Relaxed structures from a DFT study of a Ga vacancy near the interface of SiO2 on GaN(1-100)

They can include metastable forms and reference structures, such as a clean host or a free molecule. Learned potentials proposed many of the starting structures, and made any amorphous part.

A periodic cell (Ga159H8N160O140Si70, charge +3), relaxed in HSE06:
537
Lattice="12.7344 10.3688 0 -12.7344 10.3688 0 -0.7418 0.9081 25.2844" pbc="T T T"
Ga -2.265 13.152 0.266
Ga 1.866 13.313 0.314
N -1.848 4.687 0.404
N -1.871 15.03 0.362
N -2.092 9.816 0.539
N 1.68 9.993 0.476
Ga -1.814 2.723 0.581
N 1.406 4.756 0.644
N 4.565 4.857 0.621
Ga -1.827 7.973 0.609
Ga 1.403 8.117 0.556
N 10.877 9.883 0.645
N -11.274 10.04 0.593
N 1.428 15.138 0.586
N 4.588 15.219 0.63
Ga -1.789 18.306 0.639
Ga 1.394 18.427 0.588
Ga 1.403 2.805 0.67
N -5.018 4.617 0.692
Ga -4.984 8.043 0.671
Ga 7.741 8.036 0.668
N -5.03 14.988 0.686
Ga -8.177 8.082 0.782
Ga 4.548 8.085 0.778
N -8.131 10.031 0.8
N 4.675 10.04 0.776
Ga -8.174 13.278 0.798
Ga 4.731 13.273 0.813
N -5.076 10.016 0.865
N 7.733 9.998 0.88
Ga 7.783 13.081 0.939
Ga -5.09 13.082 0.951
Ga -0.261 5.413 1.375
Ga -0.259 15.756 1.422
Ga -0.205 0.256 1.49
Ga -3.394 5.365 1.529
N -0.187 7.387 1.545
Ga -3.426 15.765 1.524
N -0.213 2.208 1.579
Ga -6.538 5.457 1.64
Ga 2.964 5.505 1.578
Ga 6.154 5.454 1.632
N -3.401 7.299 1.631
Ga -3.392 10.562 1.649
Ga 3.011 10.65 1.605
N -0.184 12.116 1.623
N 3.026 12.635 1.639
Ga 3.007 15.904 1.584
N -3.384 17.692 1.612
N -0.178 17.697 1.582
N -6.572 7.394 1.672
N 2.922 7.436 1.668
N 6.164 7.392 1.67
Ga 9.373 10.582 1.709
Ga -9.756 10.662 1.676
N -3.347 12.534 1.705
N 9.434 12.524 1.728
N -9.764 12.611 1.679
N 2.922 17.819 1.668
Ga -6.612 10.639 1.806
Ga 6.185 10.635 1.8
N -0.146 11.032 1.836
N -6.663 12.581 1.844
N 6.173 12.575 1.848
N -0.226 4.857 3.338
N -0.225 15.136 3.335
Ga -0.218 2.846 3.41
N -3.396 4.772 3.414
N 2.987 4.818 3.424
Ga -0.201 7.522 3.393
Ga -3.399 7.951 3.441
Ga 3.016 13.283 3.45
N -3.382 15.168 3.4
N 2.973 15.209 3.415
Ga -0.198 18.387 3.409
N -0.199 20.346 3.365
Ga -3.355 2.818 3.52
Ga 2.971 2.857 3.496
Ga -6.579 8.006 3.511
Ga 2.961 8.02 3.475
Ga 6.169 8.004 3.507
Ga 9.353 7.99 3.453
Ga -9.787 8.054 3.497
N -3.401 9.937 3.496
N 9.367 9.941 3.516
N -9.772 10.003 3.49
N 2.991 10.005 3.462
Ga -3.397 13.243 3.477
N -6.576 15.187 3.48
N 6.154 15.186 3.484
N -6.606 9.957 3.587
N 6.177 9.955 3.582
Ga -6.601 13.241 3.609
Ga 6.18 13.239 3.612
Ga -0.215 13.317 3.778
Ga -1.816 15.833 4.348
Ga 1.388 15.847 4.345
N -1.759 2.202 4.412
N 1.357 2.232 4.379
Ga -4.968 5.43 4.394
Ga -1.827 5.367 4.369
Ga 1.398 5.378 4.363
Ga 4.557 5.455 4.4
N -8.195 7.404 4.419
N -4.972 7.38 4.419
N -1.791 7.377 4.397
N 1.374 7.395 4.418
N 4.545 7.406 4.418
N 7.771 7.38 4.412
Ga -11.383 10.637 4.369
Ga -5.035 10.61 4.447
Ga 4.621 10.631 4.447
Ga 7.793 10.604 4.45
Ga 10.976 10.606 4.378
N -4.948 12.568 4.433
N -1.802 12.558 4.435
N 1.401 12.594 4.402
N 4.535 12.586 4.437
Ga -4.975 15.812 4.39
Ga 4.565 15.836 4.402
N -1.77 17.753 4.378
N 1.358 17.768 4.406
Ga -8.208 10.63 4.457
N -8.197 12.583 4.462
N 7.786 12.562 4.454
Ga -2.129 10.704 4.599
Ga 1.723 10.745 4.591
Ga 1.367 2.834 6.232
N -4.973 4.795 6.23
N -1.798 4.792 6.212
N 1.371 4.8 6.204
N 4.565 4.808 6.233
N -11.364 9.991 6.206
N 1.373 9.975 6.243
N 10.956 9.978 6.216
N -4.966 15.163 6.222
N -1.793 15.17 6.187
N 1.365 15.18 6.182
N 4.558 15.174 6.228
Ga -1.775 18.398 6.236
Ga -1.789 2.827 6.251
Ga -8.186 8.031 6.269
Ga -4.982 8.011 6.263
Ga -1.778 7.984 6.258
Ga 1.377 7.996 6.272
Ga 4.558 8.02 6.267
Ga 7.763 8.021 6.258
N -8.188 9.979 6.267
N -4.975 9.973 6.265
N -1.781 9.96 6.26
N 4.551 9.982 6.259
N 7.765 9.97 6.268
Ga -8.184 13.221 6.281
Ga -4.979 13.215 6.273
Ga -1.821 13.244 6.331
Ga 4.569 13.226 6.272
Ga 7.777 13.208 6.28
Ga 1.397 13.256 6.316
Ga 1.373 18.41 6.255
N -9.78 12.574 7.15
Ga 2.967 15.826 7.15
N -3.363 17.753 7.15
N -0.21 2.201 7.16
Ga -6.567 5.435 7.16
Ga -3.385 5.421 7.172
Ga -0.214 5.422 7.164
Ga 2.965 5.435 7.154
N -6.587 7.386 7.165
N -3.371 7.381 7.159
N -0.196 7.388 7.205
N 2.96 7.396 7.2
N 6.155 7.386 7.162
Ga -9.786 10.619 7.17
Ga -6.596 10.615 7.174
Ga -3.424 10.607 7.23
Ga -0.202 10.629 7.198
Ga 3.006 10.612 7.233
Ga 6.169 10.614 7.171
Ga 9.369 10.612 7.163
N -6.569 12.572 7.16
N -3.391 12.56 7.193
N -0.211 12.577 7.154
N 2.971 12.563 7.157
N 6.164 12.571 7.158
N 9.361 12.568 7.186
Ga -6.567 15.804 7.159
Ga -3.387 15.811 7.164
Ga -0.215 15.826 7.159
N -0.197 17.764 7.196
N 2.953 17.768 7.195
Ga -0.203 20.983 7.165
Ga -0.221 2.837 8.995
N -3.381 4.788 9.001
N -0.219 4.798 8.993
N 2.959 4.8 8.974
Ga -6.593 8.017 9.017
Ga -3.366 8.004 9.01
Ga 6.149 8.017 9.014
N -9.777 9.975 8.989
N -6.588 9.968 8.983
N -3.383 9.965 9.016
N -0.202 9.968 8.995
N 2.962 9.964 9.017
N 6.147 9.968 8.981
N 9.357 9.976 8.986
Ga -9.772 13.208 8.982
Ga -6.57 13.213 9.002
Ga -0.221 13.216 9.017
Ga 2.976 13.214 9.002
Ga 6.171 13.212 9.001
Ga 9.347 13.204 9.034
N -6.559 15.165 8.987
N -3.377 15.156 8.99
N -0.219 15.166 8.981
N 2.955 15.166 8.964
N 6.169 15.164 8.987
Ga -3.359 18.392 8.995
N -0.202 20.34 8.988
Ga -0.176 8.013 9.082
Ga 2.963 8.014 9.079
Ga -3.401 13.212 9.055
Ga -0.177 18.395 9.067
Ga 2.957 18.401 9.067
N -1.798 2.203 9.943
N 1.372 2.181 9.863
Ga -4.969 5.403 9.949
Ga 4.564 5.439 9.887
Ga 1.373 5.453 9.922
N -4.973 7.357 9.863
N 7.77 7.361 9.857
Ga -11.354 10.584 9.945
Ga -8.186 10.595 9.919
Ga -5.011 10.623 9.903
Ga -1.787 10.608 9.937
Ga 4.568 10.592 9.936
Ga 7.744 10.625 9.882
Ga 10.949 10.612 9.917
N 1.374 12.546 9.861
N -8.166 12.556 9.867
N -1.801 12.568 9.941
N 4.574 12.552 9.872
N 7.742 12.581 9.95
Ga -4.965 15.778 9.946
Ga 1.373 15.831 9.916
Ga 4.561 15.812 9.885
N -1.778 17.739 9.947
Ga -1.804 5.41 9.966
N -8.185 7.392 9.978
N -1.779 7.368 9.956
N 4.558 7.39 9.981
Ga 1.382 10.58 9.965
N -4.997 12.579 9.957
Ga -1.803 15.789 9.959
N 1.403 7.401 10.082
N 1.401 17.771 10.074
Ga 1.377 2.869 11.649
N 1.362 4.832 11.721
N 4.564 4.799 11.68
Ga -4.964 8.028 11.659
Ga 7.777 8.033 11.651
N -1.785 9.949 11.734
N -8.202 9.955 11.728
N -5.014 9.974 11.685
N 4.537 9.953 11.739
N 7.724 9.977 11.671
N 10.951 9.952 11.723
Ga -8.18 13.211 11.677
Ga 1.379 13.238 11.654
Ga 4.56 13.211 11.682
N 1.362 15.198 11.711
N 4.561 15.167 11.677
Ga -1.791 2.846 11.79
N -4.951 4.771 11.796
N -1.828 4.794 11.807
Ga -1.775 7.998 11.793
N -11.348 9.93 11.758
N 1.385 9.927 11.771
Ga -5.025 13.201 11.833
Ga -1.792 13.217 11.796
Ga 7.715 13.199 11.824
N -4.945 15.141 11.794
N -1.825 15.162 11.797
Ga -1.772 18.374 11.781
Ga -8.161 8.021 11.858
Ga 4.58 8.018 11.862
Ga 1.417 8.008 12.043
Ga 1.415 18.382 12.03
N -9.784 12.592 12.519
N 2.953 12.588 12.518
N -0.162 2.143 12.612
N -6.487 7.326 12.609
N 6.255 7.327 12.606
Ga -3.41 10.576 12.609
Ga 9.329 10.579 12.598
N -3.396 12.511 12.643
N -0.163 12.511 12.612
N 9.339 12.511 12.64
N -3.41 17.787 12.643
Ga 2.987 5.407 12.663
N -3.415 7.415 12.65
Ga -6.605 10.54 12.681
Ga -0.202 10.543 12.712
Ga 6.143 10.54 12.68
Ga -9.774 10.613 12.724
Ga 2.965 10.61 12.733
N -6.644 12.502 12.725
N 6.095 12.502 12.726
Ga -6.586 15.741 12.66
Ga 6.146 15.741 12.661
Ga 2.985 15.776 12.659
Ga -0.2 20.913 12.698
Ga -3.396 5.433 12.82
Ga -0.213 5.363 12.762
Ga -0.211 15.738 12.753
Ga -3.39 15.81 12.814
N -0.24 7.318 12.913
N -0.24 17.688 12.903
N 3.103 7.364 13.106
N 3.098 17.73 13.102
H -3.365 12.784 13.626
H 9.367 12.783 13.624
O 2.88 14.805 14.15
O 2.881 4.439 14.156
O -6.643 9.523 14.189
O 6.101 9.522 14.188
O -3.574 9.761 14.195
O 9.158 9.765 14.185
H -9.847 10.268 14.203
H 2.885 10.266 14.212
Si 0.039 13.128 14.249
Si -9.843 13.225 14.166
Si 2.895 13.222 14.166
O -0.178 14.706 14.243
O -6.745 14.764 14.177
O 5.983 14.766 14.178
Si 0.037 2.751 14.25
O -0.191 4.33 14.252
Si -6.365 7.955 14.261
Si 6.378 7.953 14.258
Si -3.52 8.169 14.263
O -0.231 9.605 14.273
Si -6.982 13.198 14.337
Si 5.758 13.198 14.338
Si -3.515 18.542 14.255
O -0.221 19.973 14.261
Si -0.586 8.068 14.527
Si -0.582 18.44 14.517
O -3.301 5.012 14.585
O -3.264 15.395 14.578
O 1.508 2.289 14.778
O -8.466 12.712 14.814
O 1.507 12.655 14.774
O 4.272 12.71 14.814
O -7.528 7.061 14.936
O 5.214 7.058 14.932
Si 3.641 7.473 14.9
O -4.909 7.588 14.887
O 7.834 7.586 14.883
O -2.131 7.739 14.934
Si 3.632 17.838 14.895
O -2.126 18.117 14.929
O -1.079 1.908 15.047
O -1.092 12.304 15.048
O -6.08 12.507 15.443
O 6.667 12.512 15.442
O -9.046 8.904 15.68
O 3.711 8.907 15.685
O 2.853 6.442 15.85
O 0.161 7.38 15.767
O 2.849 16.803 15.846
O 0.163 17.748 15.757
Si -3.393 4.69 16.158
Si -3.382 15.08 16.152
O -4.841 14.497 16.48
O 7.882 14.495 16.528
Si -1.378 2.277 16.589
O -2.379 3.507 16.572
Si -1.367 12.677 16.595
O -2.35 13.923 16.6
Si -5.456 13.064 16.82
Si 7.26 13.058 16.84
O -4.463 11.851 17.11
O -3.108 5.854 17.233
O 8.236 11.834 17.154
O 0.04 13.106 17.245
O -3.152 16.255 17.233
O 0.012 2.722 17.263
Si -8.846 9.156 17.288
Si 3.9 9.16 17.295
Si 0.095 7.584 17.388
O -1.944 11.412 17.407
O 10.77 11.381 17.394
Si 0.092 17.945 17.379
Si 2.782 6.411 17.484
Si 2.779 16.775 17.479
O 0.398 9.158 17.587
O -9.952 10.282 17.644
O 2.793 10.289 17.639
O 0.39 19.519 17.588
O 1.243 6.583 17.938
O 1.239 16.945 17.931
O -9.116 7.702 17.964
O 3.624 7.706 17.965
O -7.46 9.623 18.002
O 5.281 9.622 18.027
O -6.397 13.319 18.087
O 6.285 13.299 18.084
O 3.417 5.096 18.165
O -1.258 7.282 18.192
Si -3.369 11.427 18.174
Si 9.363 11.431 18.191
O 3.414 15.462 18.166
O -1.262 17.641 18.18
Si -11.303 9.984 18.481
Si 1.44 9.996 18.476
Si -2.62 6.525 18.611
Si -2.631 16.904 18.608
O -3.707 9.991 18.742
Si 0.427 2.503 18.806
O 9.044 10.01 18.806
Si 0.428 12.884 18.795
O 0.819 11.35 19.044
O 1.642 3.461 19.112
O -3.813 7.485 19.111
O -11.928 11.333 19.056
O 1.623 13.855 19.137
O -3.798 17.872 19.152
Si 3.107 4.005 19.329
O -3.338 12.558 19.333
O 9.426 12.584 19.325
O -8.582 13.156 19.335
Si 3.093 14.39 19.345
O 4.13 13.169 19.381
Si -7.003 12.914 19.515
Si 5.712 12.916 19.532
Si -7.106 9.838 19.595
Si 5.623 9.836 19.623
O 1.835 9.036 19.687
O -0.806 13.303 19.727
O 1.832 19.385 19.688
O -0.78 2.929 19.769
Si -4.184 8.884 19.797
Si 8.556 8.897 19.844
O -6.7 11.377 19.845
O -2.311 5.59 19.922
O 6.01 11.38 19.877
O -2.316 15.947 19.905
O -5.793 8.975 20.025
O 6.947 8.987 20.061
Si -2.135 2.383 20.425
Si -2.138 12.731 20.405
O -8.415 9.542 20.526
O 4.319 9.513 20.551
O 6.354 13.792 20.745
O 3.163 4.619 20.817
O 3.282 7.182 20.839
Si 2.912 8.736 20.824
Si -9.818 8.776 20.832
O -6.388 13.779 20.751
O 3.137 15.034 20.82
O -1.803 11.255 20.933
O 3.285 17.595 20.924
O 10.899 11.278 20.985
O -4.582 15.667 21.149
O -4.578 5.315 21.159
O 5.478 5.835 21.231
O -3.303 9.082 21.157
O 9.43 9.088 21.218
O 5.476 16.211 21.228
Si -2.978 5.064 21.305
Si -2.984 15.414 21.28
O -2.652 3.486 21.479
Si 3.872 5.87 21.499
O -2.645 13.841 21.465
Si -6.063 15.149 21.527
Si 6.677 15.16 21.53
Si 3.878 16.255 21.519
Si -2.01 9.875 21.741
O -0.68 8.929 21.751
O -0.669 19.338 21.777
Si -2.013 20.265 21.787
O 2.064 9.036 22.158
O -10.661 9.153 22.155
O -2.396 5.744 22.697
O -2.412 16.108 22.681
Si 0.576 9.208 22.769
Si 0.59 19.645 22.781
O 3.477 5.814 23.087
O 0.356 10.806 23.071
O -12.422 10.856 23.125
O 3.494 16.16 23.113
O -6.042 15.057 23.164
O 6.681 15.062 23.163
O -2.223 10.372 23.258
O 10.544 10.378 23.322
O -4.577 11.09 23.678
O 2.72 11.336 23.682
O 8.248 11.062 23.813
O -10.11 11.316 23.827
O -7.314 11.147 23.859
O 5.479 11.125 23.851
O -4.477 16.995 23.946
O -4.461 6.615 23.951
Si -2.873 16.846 24.041
Si -2.857 6.454 24.077
O -7.093 6.847 24.149
O 5.618 6.842 24.138
Si -5.832 5.864 24.236
O 0.518 8.369 24.15
Si -3.041 11.313 24.233
Si 1.175 11.577 24.19
Si -11.648 11.669 24.244
Si -5.855 16.241 24.228
O 0.556 18.779 24.152
Si 4.023 6.64 24.343
Si 9.783 11.393 24.273
O -2.611 12.899 24.291
O 0.773 13.165 24.253
O -2.594 2.581 24.37
O 0.765 2.856 24.362
O -2.266 7.886 24.388
H -5.66 8.75 24.445
H 7.053 8.739 24.442
Si 4.072 11.705 24.439
Si 4.053 17.004 24.352
O -2.264 18.26 24.383
O -9.27 8.098 24.527
O 3.464 8.114 24.518
Si -5.867 11.572 24.494
Si 6.903 11.566 24.522
Si -8.711 11.714 24.481
O 4.073 13.305 24.547
O -8.626 13.304 24.555
O -5.654 13.143 24.677
O 6.988 13.135 24.663
H 0.71 6.007 24.965
H 0.67 16.514 24.954
